Computed values

We ran PBEsol on CuGaSSe [P3m1, #156] (-1.5% uniaxial strain along [0001]) and found that its average DOS within approximately ±0.2 eV of the Fermi level is 0.240 states/eV per atom, its Fermi velocity averaged over the Fermi surface is 2.462 10⁵ m/s, its strain energy E_s is 1.668 meV atom⁻¹ and its axial stress under uniaxial loading (tensile positive) is -1.762 GPa.
We ran rSCAN on WP [P-6m2, #187] and found that its average DOS within approximately ±0.2 eV of the Fermi level is 0.372 states/eV per atom and its Fermi velocity averaged over the Fermi surface is 6.927 10⁵ m/s.
We ran PBEsol on YNi2B2Ge [I4/mmm] and found that its average DOS within approximately ±0.2 eV of the Fermi level is 0.342 states/eV per atom, its direction-averaged ω_p is 4.801 eV, its ω_p (basal plane) is 4.741 eV, its ω_p ∥ c is 4.918 eV, its direction-averaged ρλ is 12.90 10⁻¹⁶ Ω m² and its basal-plane resistivity scaling figure of merit (ρ_0λ) is 13.41 10⁻¹⁶ Ω m².
When PdAuAg6 [P4/mmm, #123] (-3% uniaxial strain along [001]) is calculated with r2SCAN, the average DOS within approximately ±0.2 eV of the Fermi level is 0.219 states/eV per atom, the strain energy E_s is 1.950 meV atom⁻¹ and the axial stress under uniaxial loading (tensile positive) is -1.299 GPa.
We ran PBE+D3 on PbGeCS [P3m1, #156] (-0.5% biaxial strain in the (0001) plane) (remark: doubtful) and found that its average DOS within approximately ±0.2 eV of the Fermi level is 0.057 states/eV per atom.
We ran optB88-vdW on Ti [Fm-3m, #225] (-1.5% biaxial strain in the (110) plane) and found that its average DOS within approximately ±0.2 eV of the Fermi level is 1.675 states/eV per atom, its Fermi velocity averaged over the Fermi surface is 3.548 10⁵ m/s and its average in-plane stress (tensile positive) is -2.761 GPa.
We ran LAK on Li2AuSb [F-43m, #216] (+2.4% uniaxial strain along [111]) and found that its average DOS within approximately ±0.2 eV of the Fermi level is 0.062 states/eV per atom, its strain energy E_s is 2.750 meV atom⁻¹ and its axial stress under uniaxial loading (tensile positive) is 1.639 GPa.
We ran PBE on AgPd [P3m1, #156] (+2.4% biaxial strain in the (11-20) plane) and found that its average DOS within approximately ±0.2 eV of the Fermi level is 0.766 states/eV per atom, its Fermi velocity averaged over the Fermi surface is 4.273 10⁵ m/s, its strain energy E_s is 11.20 meV atom⁻¹ and its average in-plane stress (tensile positive) is 4.468 GPa.
We ran PBEsol on LuOs2Si2 [I4/mmm] (+1.5% biaxial strain in the (100) plane) and found that its average DOS within approximately ±0.2 eV of the Fermi level is 0.596 states/eV per atom, its strain energy E_s is 6.929 meV atom⁻¹ and its average in-plane stress (tensile positive) is 4.537 GPa.
When PbSiC2 [Pmm2, #25] is calculated with PBEsol, the average DOS within approximately ±0.2 eV of the Fermi level is 0.337 states/eV per atom and the Fermi velocity averaged over the Fermi surface is 7.066 10⁵ m/s.
When ReAsF [P-6m2, #187] (at 1 GPa) is calculated with r2SCAN+rVV10, the average DOS within approximately ±0.2 eV of the Fermi level is 0.666 states/eV per atom.
When cubic LaCoO3 (at 3 GPa) is calculated with PBEsol, the average DOS within approximately ±0.2 eV of the Fermi level is 0.794 states/eV per atom, the DOS spin polarization near E_F is -78.16 % and the largest local magnetic moment (spin contribution) is 1.163 Bohr magnetons.
When TaZrS3Te [P3m1] is calculated with PBE+D3(BJ), the average DOS within approximately ±0.2 eV of the Fermi level is 0.811 states/eV per atom.
When a 2D form of AsNbTe4 is calculated with RPBE+SOC, the average DOS within approximately ±0.2 eV of the Fermi level is 0.463 states/eV per atom.
When a 2D form of AlSb (-0.75% uniaxial strain in its plane, at right angles to a shortest lattice vector) is calculated with PBEsol, the average DOS within approximately ±0.2 eV of the Fermi level is 0.481 states/eV per atom, the strain energy E_s is -0.908 meV atom⁻¹ and the uniaxial stress as force per unit width (positive for tension) is 0.524 N/m.
When InTaSe4 [P-6m2, #187] (at 0.5 GPa) is calculated with r2SCAN+D3(BJ), the average DOS within approximately ±0.2 eV of the Fermi level is 0.750 states/eV per atom.